{"formula": "OH-terminated amorphous SiO₂ (4.1 OH nm⁻²)", "case": "reaction O-[C10H23Si]* + Hf(NMe2)4 → O-Hf(NMe2)3* + [C10H23Si]NMe2 (Hf(NMe2)4 = tetrakis(dimethylamido)hafnium) at a full inhibitor layer of (dimethylamino)dimethyl(octyl)silane (bound by SiMe2(nOct)(NMe2) + H* → SiC10H23* + C2H7N; 2.8 per nm²), less one molecule per cell,, simulation cell cross-section 1.45 nm²", "xc": "r2SCAN+rVV10", "remark": "not checked against measurements; one patch of a glass that a learned potential made; other bonds change too; the reference layer relaxed to a lower form; the slab has a lower form", "E(adsorbed products) − E(separated reactants) [eV]": -0.59}
{"formula": "OH-terminated amorphous HfO₂ (6.7 OH nm⁻²)", "case": "reaction [C6H4N3]* + Hf(NMe2)4 → NMe2* + [C6H4N3]Hf(NMe2)3* (Hf(NMe2)4 = tetrakis(dimethylamido)hafnium) at a full inhibitor layer of benzotriazole (bound by benzotriazole + OH* → C6H4N3* + H2O; 4.2 per nm²), simulation cell cross-section 1.19 nm²", "xc": "optB88-vdW//r2SCAN+rVV10", "remark": "not checked against measurements; from a constrained structure, not a true saddle; one patch of a glass that a learned potential made", "TS energy relative to separated reactants [eV]": 1.23, "barrier height measured from the adsorbed state [eV]": 2.32}
{"formula": "clean tungsten (110) surface", "case": "reaction [C6H6N]* + HfCp2Cl2 → Cl* + [C6H6N]Hf(C5H5)2Cl* (HfCp2Cl2 = dichlorobis(cyclopentadienyl)hafnium) at a full inhibitor layer of aniline (bound by aniline → C6H6N* + ½ H2; 2.7 per nm²), simulation cell cross-section 1.48 nm²", "xc": "optB88-vdW//r2SCAN+rVV10", "remark": "not checked against measurements; an unconfirmed saddle", "TS energy relative to separated reactants [eV]": 0.33, "barrier height measured from the adsorbed state [eV]": 1.35}
{"formula": "Ru(0001) with O adatoms occupying 25% of the hcp hollow sites in a (2×2) array", "case": "reaction HfCl4 → HfCl3* + Cl* at a full inhibitor layer of aniline (bound by aniline → C6H6N* + ½ H2; 4.0 per nm²), less one molecule per cell,, at a gas pressure of 10 Pa, in a 1.76 nm² simulation cell", "xc": "transition-state theory on r2SCAN+rVV10", "remark": "not checked against measurements; from a constrained structure, not a true saddle; with estimated vibrations", "log10(net TOF / s⁻¹) at 150 °C, without competing reactions": 4.1, "log10(net TOF / s⁻¹) at 250 °C, without competing reactions": 4.0, "log10(net TOF / s⁻¹) at 350 °C, without competing reactions": 3.8}
{"formula": "clean copper (110) surface", "case": "reaction MoCl5 → MoCl4* + Cl* at a full inhibitor layer of aniline (bound by aniline → C6H6N* + ½ H2; 3.7 per nm²), less one molecule per cell,, at a gas pressure of 10 Pa, in a 1.08 nm² simulation cell", "xc": "transition-state theory on r2SCAN+rVV10", "remark": "not checked against measurements; other bonds change too; the inhibitors move aside, over an unknown barrier; with estimated vibrations", "Arrhenius E_a of the reaction from the adsorbed state at 400 °C [eV]": 0.23, "log10 of the forward prefactor in s⁻¹ at 400 °C, with the adsorbed state as the initial state": 13.2, "log10 of the rate constant from the adsorbed state in s⁻¹ at 400 °C": 11.5, "common logarithm of the rate coefficient for the reverse process (per second) at 400 °C": 10.6, "log₁₀ of the forward reaction rate per surface site (s⁻¹) at 400 °C, back reaction ignored": 4.1}
{"formula": "TiN(111) covered by a complete O layer continuing the N sublattice, with H on one third of the O atoms", "case": "reaction O-H* + Ru(acac)2(CO)2 → O-Ru(acac)(CO)2* + Hacac (Ru(acac)2(CO)2 = bis(acetylacetonato)dicarbonylruthenium), at a gas pressure of 10 Pa, in a 1.62 nm² simulation cell", "xc": "transition-state theory on rev-vdW-DF2//r2SCAN+rVV10", "remark": "this method missed its lab check on sticking probabilities; from a constrained structure, not a true saddle; its electronic state is in doubt; with estimated vibrations", "Arrhenius E_a of the reaction from the adsorbed state at 250 °C [eV]": 0.81, "log10 of the rate constant from the adsorbed state in s⁻¹ at 250 °C": 3.3, "log10 of the reactive sticking coefficient at 250 °C": -10.8}
{"formula": "amorphous MoO3 with 4.1 OH per nm² (a model of molybdenum's native oxide)", "case": "reaction [C4H12NSi]* + Ru(tmm)(CO)3 → [C4H12NSi]Ru(tmm)(CO)2* + CO (Ru(tmm)(CO)3 = tricarbonyl(trimethylenemethane)ruthenium) at a full inhibitor layer of bis(dimethylamino)dimethylsilane (bound by SiMe2(NMe2)2 + H* → SiC4H12N* + C2H7N; 2.0 per nm²), less one molecule per cell,, 1.46 nm² cell", "xc": "optB88-vdW//r2SCAN+rVV10", "remark": "not checked against measurements; from a constrained structure, not a true saddle; its electronic state is in doubt; one patch of a glass that a learned potential made", "TS energy relative to separated reactants [eV]": 0.69, "barrier height measured from the adsorbed state [eV]": 1.84}